{"formula": "MoBr2F", "sg": "Cmcm", "xc": "r²SCAN+U+rVV10", "E_f [eV atom⁻¹]": -1.43}
{"formula": "hexagonal Nb2In15S3", "sg": "P-6m2", "xc": "r2SCAN", "E_f [eV atom⁻¹]": -0.33}